Simulation summary

With PBE+D3(BJ), we obtain for Li1 S6 Ti3 in No. 164 ((0001) biaxial strain, ε = +2%) an a of 3.433 Å, a unit-cell parameter c of 17.02 Å, a mass per unit volume of 3.278 g/cm^3, a mean nearest-neighbor separation of 2.440 Å, a shortest bond length from Li to its first coordination sphere of 2.518 Å and a largest Li–ligand distance in the first coordination shell of 2.518 Å. Calculations on rutile vanadium(IV) oxide ((001) biaxial strain, ε = +1%) with r²SCAN (remark: doubtful) yield an a of 4.616 Å, a unit-cell parameter c of 2.751 Å, a mass per unit volume of 4.700 g/cm^3, a mean nearest-neighbor separation of 1.905 Å, a shortest bond length from O to its first coordination sphere of 1.905 Å and a largest O–ligand distance in the first coordination shell of 1.946 Å. In experiments on unstrained VO2 (rutile, P42/mnm), a = 4.54 Å (X-ray diffraction) and the density is 4.67 g/cm³. With PBE, we obtain for ordered Mo0.5W0.5O3 in No. 99 ((001) biaxial strain, ε = -0.8%) an a of 5.288 Å, a unit-cell parameter c of 4.113 Å, a mass per unit volume of 5.426 g/cm^3, a mean nearest-neighbor separation of 1.814 Å, a shortest bond length from W to its first coordination sphere of 1.755 Å and a largest W–ligand distance in the first coordination shell of 1.904 Å. With PBE, we obtain for Ag3 Au1 in No. 65 an a of 5.879 Å, a lattice parameter b of 8.341 Å, a unit-cell parameter c of 2.908 Å, a mass per unit volume of 12.13 g/cm^3, a mean nearest-neighbor separation of 2.908 Å and a shortest bond length from Ag to its first coordination sphere of 2.908 Å. With LDA, we obtain for Hf1 N3 Nb1 Ti1 in No. 156 an a of 3.072 Å, a unit-cell parameter c of 7.501 Å, a mass per unit volume of 9.786 g/cm^3 and a mean nearest-neighbor separation of 2.151 Å. Calculations on ordered Sn0.125Ge0.75Si0.125 in No. 160 ((11-20) biaxial strain, ε = -1%) with PBEsol yield an a of 4.048 Å, a unit-cell parameter c of 39.48 Å, a mass per unit volume of 5.141 g/cm^3, a mean nearest-neighbor separation of 2.439 Å, a shortest bond length from Sn to its first coordination sphere of 2.522 Å and a largest Sn–ligand distance in the first coordination shell of 2.622 Å. Calculations on Eu1 Ir3 Pb6 in No. 63 with PBE+U yield an a of 8.420 Å, a lattice parameter b of 27.58 Å and a unit-cell parameter c of 4.494 Å. With PBE+D3(BJ), we obtain for Li1 S2 Sc1 in No. 156 ((0001) biaxial strain, ε = +1%) an a of 3.966 Å, a unit-cell parameter c of 18.08 Å, a mass per unit volume of 2.347 g/cm^3, a mean nearest-neighbor separation of 2.398 Å, a shortest bond length from Sc to its first coordination sphere of 2.307 Å and a largest Sc–ligand distance in the first coordination shell of 2.794 Å. With PBE+D3(BJ), we obtain for Al1 B1 P2 in No. 164 (1 GPa) an a of 3.240 Å, a unit-cell parameter c of 12.43 Å, a mass per unit volume of 2.932 g/cm^3, a mean nearest-neighbor separation of 2.105 Å, a shortest bond length from B to its first coordination sphere of 1.927 Å and a largest B–ligand distance in the first coordination shell of 1.927 Å. With PBE, we obtain for Co3 Ge5 Ho2 in No. 15 an a of 11.03 Å, a lattice parameter b of 11.78 Å, a unit-cell parameter c of 5.724 Å and an interaxial angle β in the conventional cell of 119.2 degrees. With PBEsol, we obtain for ferroelectric lithium metatantalate in No. 161 an a of 5.144 Å, a unit-cell parameter c of 13.78 Å, a mass per unit volume of 7.442 g/cm^3, a mean nearest-neighbor separation of 1.945 Å, a shortest bond length from Ta to its first coordination sphere of 1.922 Å and a largest Ta–ligand distance in the first coordination shell of 2.058 Å. In experiments on it, a = 5.153, c = 13.78 Å (rhombohedral perovskite) and the density is 7.45 g/cm³ (trigonal, single crystal, 298 K). Calculations on GaInN2 in P3m1 with LDA yield an a of 3.324 Å, a unit-cell parameter c of 5.460 Å, a mass per unit volume of 6.755 g/cm^3 and a mean nearest-neighbor separation of 1.977 Å. With PBEsol, we obtain for Cu1 In1 O1 in No. 67 (2.5 GPa) an a of 5.968 Å, a lattice parameter b of 8.745 Å, a unit-cell parameter c of 3.594 Å, a mass per unit volume of 6.882 g/cm^3, a mean nearest-neighbor separation of 1.988 Å and a shortest bond length from O to its first coordination sphere of 1.827 Å. Calculations on hexagonal close-packed rhenium with PBE yield an a of 2.774 Å, a unit-cell parameter c of 4.481 Å, a mass per unit volume of 20.71 g/cm^3 and a mean nearest-neighbor separation of 2.754 Å. As measured, it has a = 2.761, c = 4.458 Å (hcp, X-ray diffraction) and a density of 21 g/cm³ (hex). With PBEsol, we obtain for Ga3N2P in P3m1 an a of 3.386 Å, a unit-cell parameter c of 16.86 Å, a mass per unit volume of 5.318 g/cm^3, a mean nearest-neighbor separation of 2.030 Å, a shortest bond length from N to its first coordination sphere of 1.947 Å and a largest N–ligand distance in the first coordination shell of 2.036 Å. With PBEsol, we obtain for Pb1 S1 Sn1 Te1 in No. 25 an a of 4.310 Å, a lattice parameter b of 6.135 Å, a unit-cell parameter c of 4.408 Å, a mass per unit volume of 6.916 g/cm^3 and a mean nearest-neighbor separation of 2.926 Å.